Calculated properties

TeSbCl (space group P3m1, #156)
functional: HSE06+D3
elastic constant C33: 19.56 GPa
elastic constant C44: 6.71 GPa
Poisson's ratio (Hill average): 0.243

NbMo$_{2}$WSe$_{8}$ (space group P3m1, #156)
functional: r²SCAN+D3(BJ)
elastic constant C33: 53.87 GPa
elastic constant C44: 14.82 GPa
Poisson's ratio (Hill average): 0.231

Li2BaCrO4 (space group I-42m)
functional: r2SCAN
elastic constant C33: 122.0 GPa
elastic constant C44: 23.10 GPa
largest spin moment on one atom: 1.618 μB
Poisson's ratio (Hill average): 0.336
longitudinal speed of sound in a polycrystal: 5.402 km/s
transverse speed of sound in a polycrystal: 2.682 km/s

ZnGeO$_{3}$ (zinc metagermanate) (space group R32, #155)
functional: PBEsol
elastic constant C33: 332.6 GPa
elastic constant C44: 68.49 GPa
Poisson's ratio (Hill average): 0.339
longitudinal speed of sound in a polycrystal: 6.856 km/s
transverse speed of sound in a polycrystal: 3.387 km/s
elastic Debye temperature: 528.5 K

Al$_{3}$Ga$_{3}$P$_{4}$N$_{2}$ (space group P3m1, #156)
functional: HSE06
elastic constant C33: 247.4 GPa
elastic constant C44: 52.04 GPa
Poisson's ratio (Hill average): 0.269
Vickers hardness (empirical estimate): 8.919 GPa
longitudinal speed of sound in a polycrystal: 7.194 km/s
transverse speed of sound in a polycrystal: 4.042 km/s

NaLiV2S4 (space group P-3m1), on the lattice of NaLiTa2S4
functional: PBEsol
elastic constant C33: 113.6 GPa
elastic constant C44: 34.90 GPa
Poisson's ratio (Hill average): 0.191
longitudinal speed of sound in a polycrystal: 5.992 km/s
transverse speed of sound in a polycrystal: 3.702 km/s
elastic Debye temperature: 478.8 K

TlMgO$_{6}$Br (space group P312, #149), on the lattice of MgTlO6I
functional: r2SCAN
elastic constant C33: 154.1 GPa
elastic constant C44: 19.35 GPa
Poisson's ratio (Hill average): 0.332
longitudinal speed of sound in a polycrystal: 4.885 km/s
transverse speed of sound in a polycrystal: 2.452 km/s
elastic Debye temperature: 356.6 K

Zr$_{5}$HfN$_{6}$ (space group P$\bar{6}$2m, #189), on the lattice of HfZr5O6
functional: PBEsol
elastic constant C33: 473.5 GPa
elastic constant C44: 128.5 GPa
Poisson's ratio (Hill average): 0.337
longitudinal speed of sound in a polycrystal: 6.667 km/s
transverse speed of sound in a polycrystal: 3.309 km/s
elastic Debye temperature: 475.8 K

SnZr$_{4}$C$_{2}$Se (space group P$\bar{6}$m2, #187)
functional: PBEsol
elastic constant C33: 273.9 GPa
elastic constant C44: 114.7 GPa
Poisson's ratio (Hill average): 0.229
longitudinal speed of sound in a polycrystal: 6.210 km/s
transverse speed of sound in a polycrystal: 3.683 km/s
elastic Debye temperature: 474.1 K

CdMg4S2Se3 (space group I-4m2)
functional: PBEsol+D3(BJ)
elastic constant C33: 59.81 GPa
elastic constant C44: 22.63 GPa
Poisson's ratio (Hill average): 0.375
longitudinal speed of sound in a polycrystal: 4.665 km/s
transverse speed of sound in a polycrystal: 2.084 km/s
elastic Debye temperature: 239.8 K

Mg4ZrAg5 (space group P4/mmm)
functional: PBEsol
elastic constant C33: 95.67 GPa
elastic constant C44: 64.65 GPa
Poisson's ratio (Hill average): 0.310
longitudinal speed of sound in a polycrystal: 4.331 km/s
transverse speed of sound in a polycrystal: 2.273 km/s
elastic Debye temperature: 289.1 K

Ti$_{2}$Ge (space group I4/mcm, #140)
functional: HSE06
elastic constant C33: 302.6 GPa
elastic constant C44: 96.82 GPa
Poisson's ratio (Hill average): 0.232
longitudinal speed of sound in a polycrystal: 6.861 km/s
transverse speed of sound in a polycrystal: 4.052 km/s
elastic Debye temperature: 530.8 K

CoLaGe (space group I4$_{1}$md, #109)
functional: PBEsol
elastic constant C33: 144.9 GPa
elastic constant C44: 19.97 GPa
Poisson's ratio (Hill average): 0.377
longitudinal speed of sound in a polycrystal: 4.308 km/s
transverse speed of sound in a polycrystal: 1.917 km/s
elastic Debye temperature: 236.5 K

ZrAgSi2 (space group P4/nmm)
functional: r2SCAN
elastic constant C33: 170.3 GPa
elastic constant C44: 82.67 GPa
Poisson's ratio (Hill average): 0.246
longitudinal speed of sound in a polycrystal: 6.032 km/s
transverse speed of sound in a polycrystal: 3.501 km/s
elastic Debye temperature: 449.9 K

AgPtK$_{5}$O$_{2}$ (space group P4/mmm, #123)
functional: GAM
elastic constant C33: 55.74 GPa
elastic constant C44: 8.15 GPa
Poisson's ratio (Hill average): 0.257
longitudinal speed of sound in a polycrystal: 3.316 km/s
transverse speed of sound in a polycrystal: 1.897 km/s
elastic Debye temperature: 199.5 K

PtSSe (space group P6$_{3}$mc, #186)
functional: rev-vdW-DF2
elastic constant C33: 36.72 GPa
elastic constant C44: 15.96 GPa
Poisson's ratio (Hill average): 0.264

PdAu6Sn (space group I4/mmm), on the lattice of PdAu6Ga
functional: PBEsol
elastic constant C33: 237.4 GPa
elastic constant C44: 60.69 GPa
Poisson's ratio (Hill average): 0.402
longitudinal speed of sound in a polycrystal: 3.838 km/s
transverse speed of sound in a polycrystal: 1.555 km/s
elastic Debye temperature: 206.1 K

BiCsSe$_{2}$ (space group R3m, #160)
functional: HSE06
elastic constant C33: 63.54 GPa
elastic constant C44: 17.25 GPa
Poisson's ratio (Hill average): 0.273
longitudinal speed of sound in a polycrystal: 3.061 km/s
transverse speed of sound in a polycrystal: 1.711 km/s
elastic Debye temperature: 174.8 K

Pt$_{2}$Te (space group P6$_{3}$/mmc, #194)
functional: PBEsol
elastic constant C33: 229.2 GPa
elastic constant C44: 62.85 GPa
Poisson's ratio (Hill average): 0.380
longitudinal speed of sound in a polycrystal: 3.936 km/s
transverse speed of sound in a polycrystal: 1.733 km/s
elastic Debye temperature: 217.6 K

ScInB$_{2}$N$_{4}$ (space group I$\bar{4}$2m, #121)
functional: HSE06
elastic constant C33: 490.9 GPa
elastic constant C44: 30.68 GPa
Poisson's ratio (Hill average): 0.363
longitudinal speed of sound in a polycrystal: 7.887 km/s
transverse speed of sound in a polycrystal: 3.658 km/s
elastic Debye temperature: 575.9 K

KScSSe (space group R3m)
functional: PBEsol
elastic constant C33: 86.74 GPa
elastic constant C44: 30.86 GPa
Poisson's ratio (Hill average): 0.239
longitudinal speed of sound in a polycrystal: 5.118 km/s
transverse speed of sound in a polycrystal: 2.996 km/s
elastic Debye temperature: 343.9 K

WRu8 (space group I4/mmm)
functional: HSE06
elastic constant C33: 516.4 GPa
elastic constant C44: 245.7 GPa
Poisson's ratio (Hill average): 0.280
longitudinal speed of sound in a polycrystal: 6.643 km/s
transverse speed of sound in a polycrystal: 3.672 km/s
elastic Debye temperature: 510.9 K

Pt$_{3}$CaSi$_{2}$ (space group P6/mmm, #191)
functional: BLYP
elastic constant C33: 240.7 GPa
elastic constant C44: 32.73 GPa
Poisson's ratio (Hill average): 0.409
longitudinal speed of sound in a polycrystal: 3.878 km/s
transverse speed of sound in a polycrystal: 1.519 km/s
elastic Debye temperature: 193.8 K

CoV$_{7}$ (space group I4/mmm, #139)
functional: r2SCAN
elastic constant C33: 323.4 GPa
elastic constant C44: 45.44 GPa
Poisson's ratio (Hill average): 0.364
longitudinal speed of sound in a polycrystal: 6.527 km/s
transverse speed of sound in a polycrystal: 3.017 km/s
elastic Debye temperature: 433.7 K

Zr$_{3}$HfS$_{6}$Se$_{2}$ (space group R$\bar{3}$m, #166), on the lattice of TiZr3S6Se2
functional: r2SCAN
elastic constant C33: 110.3 GPa
elastic constant C44: 32.88 GPa
Poisson's ratio (Hill average): 0.248
longitudinal speed of sound in a polycrystal: 4.423 km/s
transverse speed of sound in a polycrystal: 2.560 km/s
elastic Debye temperature: 295.2 K

Mg2PbCl6 (space group P-31m)
functional: PBEsol
elastic constant C33: 45.84 GPa
elastic constant C44: 19.93 GPa
Poisson's ratio (Hill average): 0.323
longitudinal speed of sound in a polycrystal: 4.091 km/s
transverse speed of sound in a polycrystal: 2.093 km/s
elastic Debye temperature: 239.8 K

PdCoGeSi$_{3}$ (space group R3m, #160)
functional: PBEsol
elastic constant C33: 179.0 GPa
elastic constant C44: 43.84 GPa
Poisson's ratio (Hill average): 0.376
longitudinal speed of sound in a polycrystal: 5.783 km/s
transverse speed of sound in a polycrystal: 2.581 km/s
elastic Debye temperature: 355.4 K

GaInLu$_{4}$N$_{2}$ (space group P$\bar{6}$m2, #187)
functional: HSE06
elastic constant C33: 200.5 GPa
elastic constant C44: 70.01 GPa
Poisson's ratio (Hill average): 0.221
longitudinal speed of sound in a polycrystal: 4.434 km/s
transverse speed of sound in a polycrystal: 2.655 km/s
elastic Debye temperature: 328.1 K

NbTeSe (space group P-3m1)
functional: r²SCAN+D3(BJ)
elastic constant C33: 41.40 GPa
elastic constant C44: 14.85 GPa
Poisson's ratio (Hill average): 0.232

ZnCaSr$_{4}$ (space group P4/mmm, #123)
functional: r2SCAN
elastic constant C33: 23.28 GPa
elastic constant C44: 10.07 GPa
Poisson's ratio (Hill average): 0.278
longitudinal speed of sound in a polycrystal: 3.074 km/s
transverse speed of sound in a polycrystal: 1.704 km/s
elastic Debye temperature: 159.4 K

AuMgCaSi$_{2}$ (space group I$\bar{4}$m2, #119)
functional: PBEsol
elastic constant C33: 169.9 GPa
elastic constant C44: 55.26 GPa
Poisson's ratio (Hill average): 0.248
longitudinal speed of sound in a polycrystal: 5.114 km/s
transverse speed of sound in a polycrystal: 2.961 km/s
elastic Debye temperature: 366.4 K

Hg$_{2}$SiS$_{4}$ (space group I$\bar{4}$2m, #121)
functional: HSE06
elastic constant C33: 53.88 GPa
elastic constant C44: 24.97 GPa
Poisson's ratio (Hill average): 0.308
longitudinal speed of sound in a polycrystal: 3.310 km/s
transverse speed of sound in a polycrystal: 1.744 km/s
elastic Debye temperature: 198.6 K